Simulation summary

formula, system, theory, remark, average QTAIM charge of the Si atoms directly bonded to it before the impulse [e]
"Si(110), with one H on each top Si atom, then modified (H replaced by F: 7.2 per nm²)", "recoil ejection of F from the surface, kick along the outward normal to the F atom, which has 1 F-Si bond to the surface and lies 0.03 Å below the highest atom, 1.25 nm² cell at 0 K", r²SCAN, Bader's method divides the host's own bonds unreliably, 0.89